formula; space group; method; remark; calculated VBM–CBM gap [eV]
C3H5KN4O3S; P21/c; HSE; -; 5.9
Rb2CdNp2Se6; C2/m; r²SCAN+rVV10; -; 0.9
Ba2NdCu3O6; P4/mmm; HSE; 4f levels left out; 2.2
Sr6Cr9O2S22; R-3; r²SCAN; -; 0.0